[HSEsol] titanium indium sulfide (Ti2InS) (#160), B_S defect, sublattice concentration 1/7: density of states within about 0.4 eV of the Fermi level = 0.474 states/eV per atom
[HLE17] CaCu2Au2Al8 intermetallic (#12): density of states within about 0.4 eV of the Fermi level = 0.255 states/eV per atom
[OFR2] Hf5Sn4 (P63/mcm), Bi substituting for Sn (8-fold site), 1 in 16: density of states within about 0.4 eV of the Fermi level = 0.499 states/eV per atom
[r2SCAN+D3(BJ)] AgAu3Cu2Sn2 (Pm), neutral Ag vacancy, 32-atom cell: density of states within about 0.4 eV of the Fermi level = 0.329 states/eV per atom
[DFT-PBEsol] Ca9Mg9Pd16Au2Si18 (#12), large pair separation: density of states within about 0.4 eV of the Fermi level = 0.417 states/eV per atom
[vdW-DF2] Sr3Ta4O12 (Im-3) (remark: doubtful): density of states within about 0.4 eV of the Fermi level = 0.169 states/eV per atom
[MS-B86bl] TiNb3Mo2Al4 intermetallic (#1): density of states within about 0.4 eV of the Fermi level = 0.703 states/eV per atom
[TM] potassium rhenium fluoride (KReF6) (#225): density of states within about 0.4 eV of the Fermi level = 0.524 states/eV per atom, spin polarisation near the Fermi level = 100 %, largest spin moment on one atom = 1.607 μB
[DFT-PBEsol] titanium monoxide (#189), Cr_Ti defect (3-fold site), sublattice concentration 1/18: density of states within about 0.4 eV of the Fermi level = 0.297 states/eV per atom, spin polarisation near the Fermi level = 25.20 %, net spin moment of the cell = 2.285 μB
[DFT-HSE06] scandium rhodium germanide (ScRhGe) (#62), Ti_Sc defect, sublattice concentration 1/8: density of states within about 0.4 eV of the Fermi level = 0.298 states/eV per atom
[WC] sodium molybdenum oxide (NaMoO2) (#2), Mo-site vanadium (site 2 of 2), sublattice concentration 1/8: density of states within about 0.4 eV of the Fermi level = 0.209 states/eV per atom
[HSE12s] hafnium zirconium niobium sulfide (HfZrNb2S8) (#12), P_S defect (site 1 of 4), sublattice concentration 1/16: density of states within about 0.4 eV of the Fermi level = 0.291 states/eV per atom
[r2SCAN+rVV10] lanthanum iron zinc oxide (La2FeZnO6) (#148), Sr_La defect, sublattice concentration 1/8 (remark: doubtful: the cells may differ in a second way, such as a distortion that only some of them made, so their differences needn't come from the stated change): density of states within about 0.4 eV of the Fermi level = 0.139 states/eV per atom, spin polarisation near the Fermi level = 2.46 %
[r2SCAN+rVV10] Sn3Ge7Si2 (#8), As_Ge defect (site 3 of 7), sublattice concentration 1/21: density of states within about 0.4 eV of the Fermi level = 0.154 states/eV per atom
[r2SCAN+D3(BJ)-ATM+SOC] NbIr3 (Pm-3m), Mg substituting for Ir, 8.33% Mg: density of states within about 0.4 eV of the Fermi level = 0.458 states/eV per atom
[DFT-HSE06] NbPd12Al3 intermetallic (#123), Zn_Pd defect (site 2 of 5), Zn doping level: 8.33%: density of states within about 0.4 eV of the Fermi level = 0.156 states/eV per atom
[DFT (LDA)] cobalt gold sulfide (Co2AuS4) (#141), Cu_Au defect, sublattice concentration 1/4: density of states within about 0.4 eV of the Fermi level = 0.499 states/eV per atom
[HSEsol+SOC] Al2C (P63/mmc), Pb substituting for Al, 1 in 36: density of states within about 0.4 eV of the Fermi level = 0.106 states/eV per atom
[OFR2] Ta2W4Mo (Cm): density of states within about 0.4 eV of the Fermi level = 0.444 states/eV per atom
[DFT-PBEsol] lanthanum rhodium zinc silicide (La2Rh3ZnSi4) (#115), Co_Rh defect (5-fold site), sublattice concentration 1/12: density of states within about 0.4 eV of the Fermi level = 0.619 states/eV per atom
[DFT-HSE06] LaSc3Zn4 intermetallic (#123), neutral Va_Sc defect (site 2 of 3), 32 atoms/cell: density of states within about 0.4 eV of the Fermi level = 0.646 states/eV per atom
[r2SCAN+SOC] CaSc2Pt3 intermetallic (#123), Cd_Ca defect, sublattice concentration 1/4: density of states within about 0.4 eV of the Fermi level = 0.458 states/eV per atom
[DFT-HSE06] Ca2AgAl7 intermetallic (#115), Cd_Ag defect, sublattice concentration 1/4: density of states within about 0.4 eV of the Fermi level = 0.199 states/eV per atom
[DFT-PBEsol] CsCl-type LiPb: density of states within about 0.4 eV of the Fermi level = 0.328 states/eV per atom
[DFT-r2SCAN] La3Pt2NiIn3 (P31m), neutral Ni-on-Pt antisite, 27-atom cell: density of states within about 0.4 eV of the Fermi level = 0.657 states/eV per atom
[DFT-PBEsol] MoPt5 (P-62m), neutral Pt vacancy (next to 2 Mo and 10 Pt), 36-atom cell: density of states within about 0.4 eV of the Fermi level = 0.979 states/eV per atom
[rMS-RPBEl] ZrCu5Al7 intermetallic (#5): density of states within about 0.4 eV of the Fermi level = 0.256 states/eV per atom
[DFT-HSE06] Sr2Au4InSn3 intermetallic (#21), Pt_Au defect (site 2 of 3), sublattice concentration 1/12: density of states within about 0.4 eV of the Fermi level = 0.364 states/eV per atom
[rev-vdW-DF2] PtSnTa2Se8 (P3m1), neutral Ta vacancy (site 1 of 2), 36-atom cell: density of states within about 0.4 eV of the Fermi level = 0.369 states/eV per atom
[DFT-HSE06] BaRh6Ge4 (P-6m2), neutral Ge vacancy (9-fold site), 33-atom cell: density of states within about 0.4 eV of the Fermi level = 0.418 states/eV per atom
[DFT-PBEsol] ordered Sr4Te1.5Se1.5 (#12): density of states within about 0.4 eV of the Fermi level = 0.300 states/eV per atom, energy of mixing from Sr4Te3 and Sr4Se3 in the R-3m structure = 20.77 meV/atom
[DFT-r2SCAN] ScPt2Ag (I4/mmm), Zr substituting for Sc, 1 in 8: density of states within about 0.4 eV of the Fermi level = 0.333 states/eV per atom